Computed values

tetragonal CoRu₃Ni₄ (P4/mmm) was studied in r²SCAN (remark: doubtful: the cell isn't fully relaxed; without LO-TO splitting), where its top optical phonon equals 269 cm-1. cubic stannous oxide (P2₁3) was studied in r²SCAN (remark: without LO-TO splitting), where its top optical phonon equals 429 cm-1. Within r²SCAN, Cd2SeTe (R-3m) (remark: without LO-TO splitting) is found to have a top optical phonon of 155 cm-1. orthorhombic YPd (Cmcm) (-1.2% uniaxial strain along [010]) was studied in PBEsol (remark: without LO-TO splitting), where its top optical phonon equals 178 cm-1.